Computed values

At the r2SCAN meta-GGA level, the TaTiN2(10-14) surface in R-3m, no. 166 shows an adsorption energy of whole CH4 in r2SCAN of -0.13 eV.
According to r²SCAN+U, MnAs2O4 in C2, no. 5 has a shear modulus of 14 GPa and a Young's modulus of 34 GPa.
According to r2SCAN meta-GGA, Tc3Pd4 in P63/m has a formation energy of -0.1 eV/atom.
According to r2SCAN meta-GGA, orthorhombic sodium tantalate in Pnma, no. 62 has a hole self-trapping energy of 0.60 eV and a depth of the self-trapped hole's level of 1.83 eV.
According to HSE06 hybrid DFT, AgTmS2 in Pnma, no. 62 (remark: 4f levels left out) has a computed least direct gap of 3.09 eV.
According to r²SCAN+rVV10, RuCaO4 in Pbcn, no. 60 has a formation energy of -1.9 eV/atom.
According to r²SCAN+rVV10, Hg2CuY2Na2 in I4/mmm, no. 139 has a computed band gap of 0.0 eV.
According to GGA-PBEsol, Pb2Nb3Ti3B in P-62m, no. 189 has a shear modulus of 55 GPa and a Young's modulus of 143 GPa.
According to r2SCAN meta-GGA, PaCsS3 in Pm-3m, no. 221 has an electronic permittivity by r2SCAN of 7.38.
At the r2SCAN meta-GGA level, Au9PdTa10N8 in Pmm2, no. 25 shows a volume of 14 Å³/atom.
According to r2SCAN meta-GGA, the La3CaSb4S12(100) surface in P1, no. 1 has a surface energy of 0.4 J/m2.
According to r2SCAN meta-GGA, the (100) surface of Pd3Au3Zn2Al4 in Immm has a surface energy of 1.1 J/m2.
At the r²SCAN+rVV10 level, CuBTe2 in Pna21, no. 33 shows a volume of 21 Å³/atom.
According to r2SCAN meta-GGA, the Pd2HoGe(210) surface in Pnma, no. 62 has a surface energy of 1.4 J/m2.
According to HSE06 hybrid DFT, LuTeBr in Pmmn, no. 59 has a formation energy of -1.8 eV/atom.
At the r²SCAN+D4 level, selenium dioxide in P212121, no. 19 shows a bulk modulus of 21 GPa.
According to r2SCAN meta-GGA, Gd2MgO2Se2 in R-3m has a volume of 19 Å³/atom.
At the the study of a defect (r²SCAN+rVV10, against HSE06's band edges, with one trapped carrier's self-interaction removed) level, Be on Al's site in AlSeI in Pnma shows a defect's formation energy in mid-gap, under the growth that favours it of 0.79 eV and a peak energy of the acceptor's emission of 1.30 eV.
At the r²SCAN+rVV10 level, Ga14Se19 in C2, no. 5 shows a volume of 25 Å³/atom.
According to a search for surface states (r²SCAN), Ga2Ge2O7 in P21/c has a computed part of the gap that surface states fill of 0.29 eV, a computed reach of filled surface states into the gap of 0.29 eV and a computed reach of empty surface states into the gap of 0.00 eV.
According to r²SCAN+rVV10, Zn3Al2Sn3N8 in Pc has a volume of 13 Å³/atom.
According to HSE06, as a correction to r²SCAN, the WCaSr2O6(001) surface in P21/c, no. 14 (against: GaN) (remark: from the mean of two faces 1.3 eV apart; about 1.7 eV more on a face of like energy) has an ionisation energy by HSE06 of 6.15 eV and an electron affinity by HSE06 of 1.45 eV.
At the GGA-PBEsol level, the ZnHf(221) surface in Pm-3m, no. 221 shows a work function of 4.0 eV.
At the r2SCAN meta-GGA level, Ga3BAs4 in I-42m shows a formation energy of -0.3 eV/atom.
At the r2SCAN meta-GGA level, Nb2Zr4C5As in P63/mmc, no. 194 shows a bulk modulus of 227 GPa.
At the r2SCAN meta-GGA level, BaGe2 in Pnma shows a density of 5.11 g/cm³, an energy above competing phases of -60 meV/atom and a cohesive energy of 3.90 eV/atom. Measurements on it find a density of 5.14 g/cm³ (orthorhombic BaSi2 type).
According to the study of a defect (r²SCAN, against HSE06's band edges), the H interstitial (H(i)) in tin(II) oxysulfate in P-421c, no. 114 has a defect's formation energy in mid-gap, under the growth that favours it of 1.73 eV.
At the HSE06 hybrid DFT level, AlSi2S in R-3m shows a computed band gap of 1.1 eV.
At the HSE06 hybrid DFT level, RuTaO5 in Cc shows a net magnetic moment of 0.0 μB/atom.
According to HSE06 hybrid DFT, Bi2SbO6 in C2/c, no. 15 has a computed least direct gap of 2.82 eV, a computed band gap with spin-orbit coupling of 2.78 eV, a density of 8.62 g/cm³ and an energy above competing phases of 21 meV/atom.
At the r2SCAN meta-GGA level, Zn9Au3Pt10 in C2/m, no. 12 shows a density of 16.03 g/cm³, an energy above competing phases of 39 meV/atom, a cohesive energy of 4.13 eV/atom and a states at Fermi level of 0.26 per eV per atom.
At the r2SCAN meta-GGA level, Ag2CaGeS4 in I-42m, no. 121 (face: (0 0 1)) shows a surface energy of the lowest termination of (001) of 0.28 J/m².